Crystal & Space group & Case & Theory & Anisotropic Eliashberg Tc (r2SCAN, with any spin-orbit correction) [K] \\
\hline
Zr2Nb3MoB12 & P6/mmm & spin-orbit: if heavy & anisotropic Eliashberg theory in r2SCAN & 11.6 \\
Mg3B5C & P-6m2, hexagonal & spin-orbit: if heavy & anisotropic Eliashberg theory in r2SCAN & 24.9 \\
PdBe2 & R-3m, rhombohedral & spin-orbit: if heavy & anisotropic Eliashberg theory in r2SCAN & 0.5 \\
LaB & Cmcm, orthorhombic & spin-orbit: if heavy & anisotropic Eliashberg theory in r2SCAN & 2.3 \\
Zr8Tc & C2/m, monoclinic & spin-orbit: if heavy & anisotropic Eliashberg theory in r2SCAN & 3.8 \\
LiMgB2 & R3m, rhombohedral & spin-orbit: if heavy & anisotropic Eliashberg theory in r2SCAN & 40.1 \\
ZrNb2C3 & Immm, orthorhombic & - & anisotropic Eliashberg theory in r2SCAN & 9.6 \\
ScZrP2 & P4/mmm, tetragonal & spin-orbit: if heavy & anisotropic Eliashberg theory in r2SCAN & 1.5 \\
MgAl3 & R-3m, rhombohedral & spin-orbit: if heavy & anisotropic Eliashberg theory in r2SCAN & 0.7 \\
Nb & Im-3m & - & anisotropic Eliashberg theory in r2SCAN & 16.8 \\
Ba2ZnGa7 & P-4m2, tetragonal & - & anisotropic Eliashberg theory in r2SCAN & 0.1 \\
Ba3Al3Ge2Si & P-62m, hexagonal & spin-orbit: if heavy & anisotropic Eliashberg theory in r2SCAN & 8.8 \\
Sc5Zr2TiN8 & I4/mmm, tetragonal & spin-orbit: if heavy & anisotropic Eliashberg theory in r2SCAN & 1.5 \\
Tc9Ni & Amm2 & spin-orbit: if heavy & anisotropic Eliashberg theory in r2SCAN & 13.5 \\
Sr2Pd & Pnma, orthorhombic & - & anisotropic Eliashberg theory in r2SCAN & 0.0 \\
Sc8O6N & Fm-3m & spin-orbit: if heavy & anisotropic Eliashberg theory in r2SCAN & 4.2 \\
B1 niobium monocarbide & - & spin-orbit: if heavy & anisotropic Eliashberg theory in r2SCAN & 16.8 \\
ScCoB4 & Cmmm, orthorhombic & spin-orbit: if heavy & anisotropic Eliashberg theory in r2SCAN & 0.1 \\
Ti3Co3BeB2 & P-62m, hexagonal & spin-orbit: if heavy & anisotropic Eliashberg theory in r2SCAN & 0.0 \\
Mo5Si2As & Fmmm, orthorhombic & spin-orbit: if heavy & anisotropic Eliashberg theory in r2SCAN & 14.4 \\
Sc5O4N & I4/m, tetragonal & spin-orbit: if heavy & anisotropic Eliashberg theory in r2SCAN & 6.6 \\
MgNb6In2 & I4/mmm, tetragonal & spin-orbit: if heavy & anisotropic Eliashberg theory in r2SCAN & 5.2 \\
LiSc2O3 & Immm, orthorhombic & spin-orbit: if heavy & anisotropic Eliashberg theory in r2SCAN & 1.9 \\
ScZr2 & Immm, orthorhombic & spin-orbit: if heavy & anisotropic Eliashberg theory in r2SCAN & 9.0 \\
Ti2Nb2Zn & I4/mmm, tetragonal & spin-orbit: if heavy & anisotropic Eliashberg theory in r2SCAN & 6.8 \\
CoNi4Zn2Si8 & I4/m, tetragonal & spin-orbit: if heavy & anisotropic Eliashberg theory in r2SCAN & 1.2 \\
Ti3S4 & P6_3/m, hexagonal & spin-orbit: if heavy & anisotropic Eliashberg theory in r2SCAN & 0.0 \\
V3BN & Pnma & - & anisotropic Eliashberg theory in r2SCAN & 4.6 \\
Ti3Ru2RhSiP2 & Amm2 & spin-orbit: if heavy & anisotropic Eliashberg theory in r2SCAN & 4.5 \\
Sr3LaSi8 & P-4m2, tetragonal & spin-orbit: if heavy & anisotropic Eliashberg theory in r2SCAN & 0.5 \\
Nb4BAs3 & P6_3/mmc, hexagonal & spin-orbit: if heavy & anisotropic Eliashberg theory in r2SCAN & 0.0 \\
L12 zirconium trialuminide & Pm-3m, cubic & spin-orbit: if heavy & anisotropic Eliashberg theory in r2SCAN & 0.7 \\